With DFT-PBE, we obtain for DyMn<sub>6</sub>Ge<sub>6</sub> [P6/mmm] a formation energy from the elements of -0.31 eV per atom. Calculations on K<sub>2</sub>TaNbO<sub>6</sub> [R-3m] with DFT (LDA) yield a formation energy from the elements of -3.01 eV per atom. With DFT (LDA), we obtain for aluminum monoxide (AlO) [F-43m] a formation energy from the elements of -2.00 eV per atom. With rVV10, we obtain for ordered PbS0.25Se0.25Te0.5 [Pm] a formation energy from the elements of -0.47 eV per atom. With r²SCAN+D3(BJ), we obtain for Al<sub>2</sub>PAs [P-4m2] (remark: doubtful: it includes the strain energy of another functional's geometry) a formation energy from the elements of -0.66 eV per atom. Calculations on PtPdTe<sub>2</sub>S<sub>2</sub> [Pm] with r²SCAN+D3(BJ) yield a formation energy from the elements of -0.38 eV per atom. With DFT-PBEsol, we obtain for HfVS4 [Pc] a formation energy from the elements of -1.07 eV per atom. Calculations on WReS<sub>2</sub>Se<sub>2</sub> [P3m1] with PBE+D3(BJ) yield a formation energy from the elements of -0.50 eV per atom.